First-principles data

compound  case  functional  shortest adsorbate–surface C–Rh distance [Å]
CpH adsorbed on bare Rh(111)  coverage 1.01 per nm², intact  vdW-DF2  2.19